First-principles data

* magnesium orthotitanate (Mg2TiO4) (space group P-3m1): DFT-r2SCAN lowest zone-center optical phonon frequency (negative if imaginary) 94.55 cm⁻¹
* Sc6Al2O (space group Fm-3m): MACE-MPA-0 (machine-learned potential) lowest zone-center optical phonon frequency (negative if imaginary) 73.58 cm⁻¹